DFT results

* splitting of chemisorbed CH3C(CH3)C(CH3)CH3 into adsorbed CH3C(CH2)C(CH3)CH3 and a hydrogen adatom on Al-terminated RuAl(100): harmonic transition-state theory on RPBE//rev-vdW-DF2 log10 of the reverse rate constant in s⁻¹ at 300 °C, per site at unit coverages 0.2, log10 of the reaction probability per gas-surface collision at 300 °C -18.9
* the aqueous oxidation of the Si-H bond of SiH2(SiH3)-H (a cluster model of silicon) by H2O2, 3 further explicit waters, etchant at 1 mol/L, one-step oxidation: r2SCAN-D4/SMD//B3LYP-D4 (remark: this method missed its lab check) Gibbs free energy barrier at 25 °C (largest rise from the reactants or any preceding minimum) 103.8 kJ/mol, log10 of the Eyring rate constant per bond (s⁻¹) at 25 °C and 1 M etchant -5.4
* the aqueous equilibrium [NbOF2(OH)2(H2O)]⁻ + HF ⇌ [NbOF3(OH)(H2O)]⁻ + H2O: ωB97M-V/SMD//B3LYP-D4 with no outer waters (remark: not checked against measurements, and ωB97M-V/SMD's mean absolute error on binding constants is 8.1 log units) log K at 25 °C 10.5, ΔG°_rxn(25 °C) -59.8 kJ/mol
* amorphous In-Zn mixed oxide with a molar In-to-Zn ratio of 1:1, O atom (neighbours Zn at 2.05 Å (which has 4 O), In at 2.13 Å (5 O), In at 2.13 Å (5 O), In at 2.14 Å (6 O); 2.67 Å from the defect) at an O vacancy (charge 0; the missing O was bonded to 3 In and 1 Zn; nearest metals Zn at 1.9 Å, In at 2.1 Å, In at 2.2 Å, In at 2.7 Å and Zn at 3.3 Å): r2SCAN ΔSCF (remark: not checked against measurements; a learned potential made the glass; the structure isn't a minimum in HSE06; it may ionize in a larger cell) O 1s XPS binding energy shift vs. the mean over O atoms in the defect-free film 0.00 eV